When interphase-boundary diffusion of Mn along coincidence-matched Cu(111)/O-terminated α-Al₂O₃(0001) (13:4 coincidence cell, rotation angle 13.9°, Al₂O₃ strained by -4.2% and -4.2%) is calculated with DFT-r2SCAN (remark: this method missed its lab check; an idealized interface; metastable, as the host can rebuild around the defect), the energy of the Mn–vacancy complex on Cu sites above the most stable Mn configuration there is 0.00 eV.